Computed values

Crystal, Space group, Case, Method, Result
GeSbTe3, -, "As on the Ge site in a sheet, 14.3% As substitution", DFT (PBEsol), N(E) within ~0.4 eV of EF 0.484 states/eV per atom
Cu2GeS3, Imm2, "Bi substituting for S (next to 2 Cu and 2 Ge), 1 in 15", r2SCAN meta-GGA, N(E) within ~0.4 eV of EF 0.189 states/eV per atom
Nb3AsTe3, P6_3/m, "Sn on the As site, substitution level 1/6", DFT-LDA, N(E) within ~0.4 eV of EF 0.472 states/eV per atom
Ti3Sn, I4/mmm, "V substituting for Ti (site 1 of 2), 1 in 27", DFT (PBEsol), N(E) within ~0.4 eV of EF 1.244 states/eV per atom; spin polarization near the Fermi level 2.12 %; cell spin magnetic moment 2.085 μ_B; largest on-site spin moment 1.361 μ_B
Ru2BaGe2, Fddd, -, rev-vdW-DF2, N(E) within ~0.4 eV of EF 0.350 states/eV per atom
WTa3C2N2, Pmm2, -, N12, N(E) within ~0.4 eV of EF 0.401 states/eV per atom
MoTa2HfC3, R3m, "Ti on the Ta site (site 1 of 2), substitution level 1/8", DFT (PBEsol), N(E) within ~0.4 eV of EF 0.357 states/eV per atom
La3AlO, Cmcm, "Zr substituting for La (15-fold site), 1 in 18", DFT (PBEsol), N(E) within ~0.4 eV of EF 0.845 states/eV per atom